Mo(110), with half a layer of O in threefold hollows (2×1), one impact of a neutral 35 eV Ar atom, incident along the normal, aimed at a point 0.1 Å from the middle of the widest gap between the top atoms, on a line that passes 1.57 Å from Mo 0.1 Å below the top and 1.60 Å from Mo 0.1 Å below the top, slab at 0 K, depths below the host's highest atom, negative above it by r²SCAN molecular dynamics (remark: one trajectory, not a mean) => ΔE_pot(t = 1 fs) -0.04 eV, ΔE_pot(t = 6 fs) 0.00 eV, ΔE_pot(t = 11 fs) 0.40 eV, ΔE_pot(t = 16 fs) 1.89 eV, ΔE_pot(t = 21.1 fs) 6.39 eV, ΔE_pot(t = 27.8 fs) 17.51 eV